Computed values

We ran hybrid DFT (HSE06) on the (0001) surface plane of SnPd2Ti2 (R-3m) (4.7 Å film) and found that its density of states within about 0.2 eV of the Fermi level is 0.414 states/eV per atom, its spin polarisation near the Fermi level is 58.20 % and its largest spin moment on one atom is 0.723 μB.

We ran hybrid DFT (HSE06) on the (100) surface plane of NbSi2C3 (Imm2) (9.4 Å film) and found that its density of states within about 0.2 eV of the Fermi level is 0.214 states/eV per atom.